With r2SCAN+rVV10, we obtain for the reaction SiH3* → SiH2* + H* (decomposition of an adsorbed fragment; the group's H moves to a surface Ga atom that is two bonds from its site, and its Si atom bonds to a surface As atom that is three or more bonds from its site) at two bonded surface atoms (Ga-SiH3 and As-H) on otherwise bare GaAs(110) (in-plane supercell area 1.35 nm²) a net Bader charge of the reacting Ga atom at the saddle point of 0.78 e, a net Bader charge of the reacting As atom at the saddle point of -0.69 e, a net Bader charge of the reacting Si atom at the saddle point of 1.61 e and a net Bader charge of the reacting H atom at the saddle point of -0.45 e. With PBEsol on r2SCAN+rVV10 geometries, we obtain for a t-ZrO₂ (001) slab in vacuum (P42/nmc, 6 cation layers) (2 O replaced with 2 NH per face per 26 Å² surface unit cell, indices based on a 3.6 × 3.6 × 5.2 Å unit cell) (remark: not checked against measurements; the bare film is only metastable) a total-energy change per substitution of NH for O on the bare film, with uptake of NH₃ and release of H₂O (negative when energetically favoured) of 1.032 eV.